DFT results

We ran SG4 on La₂YRu₃Si₆ (C2/m) and found that its density of states within about 0.4 eV of the Fermi level is 0.597 states/eV per atom.
When Ti₂NbAlC₂ (P3m1) is calculated with hybrid DFT (HSE06), the density of states within about 0.4 eV of the Fermi level is 0.254 states/eV per atom.
When Mn3Pb (P63/mmc) is calculated with DFT (r2SCAN) (remark: doubtful), the lowest optical phonon at the zone centre (negative if imaginary) is 68.50 cm⁻¹.
When FeNi5 (P4/mmm) is calculated with HSEsol (remark: without LO-TO splitting), the highest zone-center phonon is 298 cm-1.